tetragonal O4 Ti1 V1 (P-42$_{1}$m, tetragonal) ((100) biaxial strain, ε$_{∥}$ = +3%, ε$_{⊥}$ = 0) was studied in PBEsol (remark: doubtful), where its ΔE vs. the undeformed cell equals 26.42 meV/atom.